Calculated properties

With r²SCAN+rVV10, we obtain for Sr₂BiI (strontium bismuth iodide) (R3̄m) a net magnetization of 0.00 Bohr magnetons per atom.
Calculations on LiBaAs (lithium barium arsenide) (P6̄m2) with r2SCAN meta-GGA yield a net magnetization of 0.00 Bohr magnetons per atom.